- Ta₄N₅ (space group I4/m, no. 87), dilute Sr-for-Ta substitution: DFT (r2SCAN) (remark: with a chemical potential of -1.7 eV for the replaced atom) heat of solution from its element 1.52 eV
- tetragonal Cr₂B, Al at infinite dilution: DFT (r2SCAN) (remark: it replaces Cr; with a chemical potential of 0.0 eV for the replaced atom) heat of solution from its element 0.03 eV
- orthorhombic MoGe₂, As at infinite dilution: DFT (r2SCAN) (remark: it replaces Ge; with a chemical potential of -0.14 eV for the replaced atom) heat of solution from its element -0.20 eV
- FeB-type TiSi (space group Pnma, no. 62), Bi at infinite dilution: DFT (r2SCAN) (remark: it replaces Si; with a chemical potential of -0.59 eV for the replaced atom) heat of solution from its element 2.84 eV